First-principles data

Q: What does TM give for AlGe4In3O14 in R-3m, #166?
A: The theoretical band gap is 1.62 eV.

Q: What does DFT (r2SCAN) give for a ClOPu(100) slab in P4/nmm, #129 (7.9 Å slab) (remark: doubtful: it includes the strain energy of another functional's geometry)?
A: The surface energy is 0.69 J/m².

Q: What does DFT (PBEsol) give for Ag2SnTe3 in Fdd2?
A: The lowest optical phonon at the zone centre (negative if imaginary) is 19.69 cm⁻¹.

Task: estimate the DFT (PBEsol) result for a neutral Ge vacancy in Ti3Ge in Pm-3n (32-atom cell).
Answer: density of states within about 0.4 eV of the Fermi level 1.407 states/eV per atom

Q: What does LAK give for the (0001) surface of Sc2Te3 in R-3c (13.2 Å film) (remark: doubtful: it includes the strain energy of another functional's geometry)?
A: The surface energy is 0.06 J/m².

Task: estimate the SOGGA result for Br3Cs4H in Cmmm, #65 (remark: doubtful: it includes the strain energy of another functional's geometry).
Answer: formation energy -1.41 eV per atom

Task: estimate the DFT (PBEsol) result for Ge_{Pt} in L10 NiPt in P4/mmm, #123 (1/16 substitution).
Answer: density of states within about 0.4 eV of the Fermi level 1.488 states/eV per atom, spin polarisation near the Fermi level -29.61 %, net spin moment of the cell 13.36 μB and largest spin moment on one atom 0.640 μB

Task: estimate the mTASK result for a nanosheet of In2Te5 in C2/m, #12 (thickness of 3 layers).
Answer: theoretical smallest direct gap 1.748 eV

Task: estimate the r²SCAN+SOC result for V_{Pd}× (site 5 of 5) in BiPd12Y3 in P4/mmm, #123 (32-site supercell).
Answer: density of states within about 0.4 eV of the Fermi level 0.394 states/eV per atom

Task: estimate the MS1 result for the (010) surface of IrTe5 in C2/m (6.1 Å film).
Answer: density of states within about 0.2 eV of the Fermi level 0.547 states/eV per atom

Task: estimate the DFT-LDA result for Nb3S8Ta3 in Pm, #6 (remark: doubtful: it includes the strain energy of another functional's geometry).
Answer: energy of mixing from Nb3S4 and Ta3S4 in the P63/m structure -3.983 meV/atom

Task: estimate the DFT (PBEsol) result for C3W4 in R-3m, #166.
Answer: volume 11.1 Å³ per atom